r²SCAN predicts that BaLaMg2Ru (P4/mmm, No. 123) has an imaginary part of the interband dielectric function at 0.5 eV of 66, an imaginary part of the interband dielectric function at 0.75 eV of 26, an imaginary part of the interband dielectric function at 1 eV of 10, an imaginary part of the interband dielectric function at 1.25 eV of 6.0, an imaginary part of the interband dielectric function at 1.5 eV of 7.8 and an imaginary part of the interband dielectric function at 2 eV of 12.

r²SCAN gives CaCd2 (P63/mmc, No. 194) an imaginary part of the interband dielectric function at 3 eV of 4.9 and an imaginary part of the interband dielectric function at 5 eV of 4.2.

r²SCAN predicts that Ba2Au5Si2 (P4/mmm, No. 123) has an imaginary part of the interband dielectric function at 3 eV of 9.5 and an imaginary part of the interband dielectric function at 5 eV of 5.4.

r2SCAN+U gives LaMnO3 (P63/mmc, No. 194) an imaginary part of the interband dielectric function at 3 eV of 1.2 and an imaginary part of the interband dielectric function at 5 eV of 3.6.